First-principles data

Task: estimate the HSE result for Chevrel-phase MgMo₃Se₄ (P-1, no. 2).
Answer: calculated E_gap 1.92 eV

Task: estimate the HSE result for monoclinic Ru₈Ga₄Sn₉ (C2/c, no. 15).
Answer: calculated E_gap 0.22 eV

Q: What does HSE give for monoclinic Ni₂Te₃O₈ (C2/c, no. 15)?
A: The calculated E_gap is 4.27 eV.

Q: What does G0W0 with spin-orbit coupling give for monoclinic BiAsO₃ (P2₁/m, no. 11)?
A: The calculated E_gap is 3.24 eV.